First-principles data

crystal & symmetry & system & theory & result & experiment \\
\hline
ScGe$_{2}$SbTe$_{5}$ & P3m1 & +3.6% uniaxial strain along [11-20] & rev-vdW-DF2 & lattice parameter a 4.227 Å; c 16.87 Å; crystal density 5.918 g/cm³; mean nearest-neighbour (NN) spacing 2.913 Å; shortest center-to-vertex distance in the Te coordination polyhedron 2.882 Å; longest center-to-vertex distance in the Te coordination polyhedron 3.280 Å & - \\
ZrTi$_{3}$O$_{8}$ & P-4m2 & at 8 GPa & PBE & lattice parameter a 3.828 Å; c 9.729 Å; crystal density 4.225 g/cm³; mean nearest-neighbour (NN) spacing 1.956 Å; shortest center-to-vertex distance in the Ti coordination polyhedron 1.943 Å; longest center-to-vertex distance in the Ti coordination polyhedron 1.981 Å & - \\
MgFeGeO4 & Pnma & - & PBE+U & lattice parameter a 10.61 Å; unit-cell parameter b 6.194 Å; c 4.976 Å & - \\
TiTaRu$_{2}$ & P4/mmm & +0.5% biaxial strain in the (001) plane & r²SCAN & lattice parameter a 3.110 Å; c 6.249 Å; crystal density 11.84 g/cm³; mean nearest-neighbour (NN) spacing 2.685 Å; shortest center-to-vertex distance in the Ru coordination polyhedron 2.672 Å; longest center-to-vertex distance in the Ru coordination polyhedron 3.215 Å & - \\
Au$_{8}$S & F-43m & - & r²SCAN & lattice parameter a 8.934 Å; crystal density 14.98 g/cm³; mean nearest-neighbour (NN) spacing 2.602 Å; shortest center-to-vertex distance in the Au coordination polyhedron 2.232 Å; longest center-to-vertex distance in the Au coordination polyhedron 3.253 Å & - \\
Hf2Zr2C3N & R-3m & -3.6% biaxial strain in the (0001) plane & PBEsol & lattice parameter a 3.148 Å; c 32.60 Å; crystal density 10.50 g/cm³; mean nearest-neighbour (NN) spacing 2.242 Å; shortest center-to-vertex distance in the C coordination polyhedron 2.211 Å; longest center-to-vertex distance in the C coordination polyhedron 2.318 Å & - \\
HfTaSe$_{4}$ & - & 2D sheet & PBE & lattice parameter a 3.617 Å; unit-cell parameter b 6.291 Å; mean nearest-neighbour (NN) spacing 2.630 Å; distance between the outermost atomic planes 3.256 Å; shortest center-to-vertex distance in the Ta coordination polyhedron 2.619 Å; longest center-to-vertex distance in the Ta coordination polyhedron 2.628 Å & - \\
PbFe$_{2}$SnO$_{6}$ & P4/mmm & at 1.5 GPa & PBEsol & lattice parameter a 3.789 Å; c 7.571 Å; crystal density 8.150 g/cm³; mean nearest-neighbour (NN) spacing 2.042 Å & - \\
bcc Cr & - & - & PBEsol & lattice parameter a 2.812 Å; crystal density 7.765 g/cm³; mean nearest-neighbour (NN) spacing 2.435 Å & a = 2.885 Å (annealed, X-ray diffraction), density = 7.2 g/cm³ (bcc, 293 K) \\
GeSi$_{2}$N$_{4}$ & P2$_{1}$/m & - & LDA & lattice parameter a 7.711 Å; unit-cell parameter b 2.955 Å; c 7.749 Å; crystal density 4.000 g/cm³; mean nearest-neighbour (NN) spacing 1.742 Å; conventional unit cell angle β 119.6 deg & - \\
Ti$_{2}$CoPtSi$_{2}$ & P2$_{1}$/m & +3.6% uniaxial strain along [100] & PBEsol & lattice parameter a 6.408 Å; unit-cell parameter b 3.662 Å; c 7.047 Å; crystal density 8.152 g/cm³; mean nearest-neighbour (NN) spacing 2.387 Å; shortest center-to-vertex distance in the Si coordination polyhedron 2.232 Å & - \\
InPtZn & Imma & -2.4% uniaxial strain along [001] & PBEsol & lattice parameter a 5.277 Å; unit-cell parameter b 5.483 Å; c 6.976 Å; crystal density 12.35 g/cm³; mean nearest-neighbour (NN) spacing 2.691 Å; shortest center-to-vertex distance in the Pt coordination polyhedron 2.581 Å & - \\